* trigonal BaSi2, ε_biax = -0.75% in the (0001) plane: r2SCAN (ρλ)_ab 26.87 10⁻¹⁶ Ω m², ρ0 × λ (∥ c) 34.00 10⁻¹⁶ Ω m², energy difference ΔE with respect to the unstrained lattice 1.276 meV per atom, average in-plane stress (tensile positive) -1.079 GPa
* tetragonal MgAg2Sn in P4/mmm: PBEsol (ρλ)_ab 10.84 10⁻¹⁶ Ω m², ρ0 × λ (∥ c) 9.414 10⁻¹⁶ Ω m², polycrystalline Poisson's ratio ν (Hill average) 0.367, polycrystalline longitudinal elastic wave velocity vl 3.757 km s⁻¹, shear sound speed (polycrystalline) 1.724 km s⁻¹, Debye temperature from elastic constants 217.0 K
* tetragonal TaNbGe in I4mm, at the lattice parameters of TaNbSn: PBEsol (ρλ)_ab 17.86 10⁻¹⁶ Ω m², ρ0 × λ (∥ c) 10.96 10⁻¹⁶ Ω m²
* Pt, ε_biax = +1.5% in the (111) plane: MGGAC (ρλ)_ab 4.408 10⁻¹⁶ Ω m², ρ0 × λ (∥ c) 3.289 10⁻¹⁶ Ω m²
* tetragonal MoVIr2 in P4/mmm, at the lattice parameters of NbVIr2: r2SCAN (ρλ)_ab 5.405 10⁻¹⁶ Ω m², ρ0 × λ (∥ c) 10.89 10⁻¹⁶ Ω m²
* tetragonal ZrNi2B2 in I4/mmm: PBEsol (ρλ)_ab 12.44 10⁻¹⁶ Ω m², ρ0 × λ (∥ c) 6.431 10⁻¹⁶ Ω m², polycrystalline Poisson's ratio ν (Hill average) 0.245, polycrystalline longitudinal elastic wave velocity vl 7.772 km s⁻¹, shear sound speed (polycrystalline) 4.517 km s⁻¹, Debye temperature from elastic constants 689.3 K
* tetragonal Au2Cu in I4/mmm: PBEsol (ρλ)_ab 8.011 10⁻¹⁶ Ω m², ρ0 × λ (∥ c) 8.698 10⁻¹⁶ Ω m²
* tetragonal CaHfIr in P4/nmm: PBEsol (ρλ)_ab 12.70 10⁻¹⁶ Ω m², ρ0 × λ (∥ c) 38.93 10⁻¹⁶ Ω m², polycrystalline Poisson's ratio ν (Hill average) 0.380, polycrystalline longitudinal elastic wave velocity vl 3.257 km s⁻¹, shear sound speed (polycrystalline) 1.432 km s⁻¹, Debye temperature from elastic constants 167.3 K
* tetragonal TaNi in P4/nmm, at the lattice parameters of TaPd: r2SCAN (ρλ)_ab 9.991 10⁻¹⁶ Ω m², ρ0 × λ (∥ c) 19.01 10⁻¹⁶ Ω m²
* Al, uniaxially strained by -3.6% along [111]: OFR2 (ρλ)_ab 5.089 10⁻¹⁶ Ω m², ρ0 × λ (∥ c) 5.724 10⁻¹⁶ Ω m²
* tetragonal La2AlTe in P4/mmm, at the lattice parameters of La2GaTe: r2SCAN (ρλ)_ab 24.94 10⁻¹⁶ Ω m², ρ0 × λ (∥ c) 17.41 10⁻¹⁶ Ω m²
* NbCd2Ag in P4/mmm: r2SCAN (ρλ)_ab 9.516 10⁻¹⁶ Ω m², ρ0 × λ (∥ c) 17.48 10⁻¹⁶ Ω m²
* W in Im-3m, +1% uniaxial strain along [111], other dimensions held: r2SCAN+rVV10 (ρλ)_ab 8.751 10⁻¹⁶ Ω m², ρ0 × λ (∥ c) 8.833 10⁻¹⁶ Ω m², energy difference ΔE with respect to the unstrained lattice 2.229 meV per atom, σ (uniaxial, tension positive) 4.658 GPa
* tetragonal Hf2ZrInC in P4/mmm: PBEsol (ρλ)_ab 18.90 10⁻¹⁶ Ω m², ρ0 × λ (∥ c) 16.83 10⁻¹⁶ Ω m², polycrystalline Poisson's ratio ν (Hill average) 0.268, polycrystalline longitudinal elastic wave velocity vl 4.969 km s⁻¹, shear sound speed (polycrystalline) 2.796 km s⁻¹, Debye temperature from elastic constants 352.9 K
* SrCa2Si in P4/mmm, on the lattice of SrCa2Ga: PBEsol (ρλ)_ab 18.94 10⁻¹⁶ Ω m², ρ0 × λ (∥ c) 16.46 10⁻¹⁶ Ω m²
* trigonal Ru3Ir2Ag in P3m1: PBEsol (ρλ)_ab 4.426 10⁻¹⁶ Ω m², ρ0 × λ (∥ c) 13.06 10⁻¹⁶ Ω m², polycrystalline Poisson's ratio ν (Hill average) 0.280, polycrystalline longitudinal elastic wave velocity vl 5.628 km s⁻¹, shear sound speed (polycrystalline) 3.112 km s⁻¹, Debye temperature from elastic constants 427.5 K
* rhombohedral BaIrGa2 in R-3m: r2SCAN (ρλ)_ab 9.268 10⁻¹⁶ Ω m², ρ0 × λ (∥ c) 42.72 10⁻¹⁶ Ω m²
* rhombohedral Ta2SiC in R-3m, at the lattice parameters of Ta2GaC: r2SCAN (ρλ)_ab 7.899 10⁻¹⁶ Ω m², ρ0 × λ (∥ c) 6.946 10⁻¹⁶ Ω m²
* tetragonal MgScTi in P4/nmm: PBEsol (ρλ)_ab 11.04 10⁻¹⁶ Ω m², ρ0 × λ (∥ c) 38.10 10⁻¹⁶ Ω m², polycrystalline Poisson's ratio ν (Hill average) 0.272, polycrystalline longitudinal elastic wave velocity vl 5.763 km s⁻¹, shear sound speed (polycrystalline) 3.228 km s⁻¹, Debye temperature from elastic constants 391.0 K
* tetragonal TiIn in P4/mmm, at the lattice parameters of TiAl: LDA (ρλ)_ab 9.200 10⁻¹⁶ Ω m², ρ0 × λ (∥ c) 14.74 10⁻¹⁶ Ω m²
* tetragonal AgCu2Sn in I-4m2, at the lattice parameters of AgCu2Al: PBEsol (ρλ)_ab 9.610 10⁻¹⁶ Ω m², ρ0 × λ (∥ c) 9.509 10⁻¹⁶ Ω m²
* rhombohedral Ca2Rh3Zn in R-3m: PBEsol (ρλ)_ab 14.13 10⁻¹⁶ Ω m², ρ0 × λ (∥ c) 34.83 10⁻¹⁶ Ω m², polycrystalline Poisson's ratio ν (Hill average) 0.330, polycrystalline longitudinal elastic wave velocity vl 4.958 km s⁻¹, shear sound speed (polycrystalline) 2.496 km s⁻¹, Debye temperature from elastic constants 322.3 K
* tetragonal WRuIr2 in P4/mmm, at the lattice parameters of WRuNi2: PBEsol (ρλ)_ab 9.286 10⁻¹⁶ Ω m², ρ0 × λ (∥ c) 8.262 10⁻¹⁶ Ω m²
* D022 MoNi3: r2SCAN (ρλ)_ab 6.557 10⁻¹⁶ Ω m², ρ0 × λ (∥ c) 26.02 10⁻¹⁶ Ω m²